Simulation summary

We ran rev-vdW-DF2 on the conversion of adsorbed NbF5 and adsorbed SiCl3 into adsorbed NbF4 and adsorbed SiCl3F on Si-terminated NbSi2(10-12) (remark: further bonds break past the saddle) and found that its TS Nb···F distance (bond cleavage) is 2.06 Å, its transition-state F–Si distance for the bond being formed is 2.06 Å, its abs(ν_imag) at the TS, rigid slab is 191 cm⁻¹, its transition-state net Bader charge of the adsorbate is -0.93 e and its zero-point energy contribution to the forward activation barrier is 0.01 eV.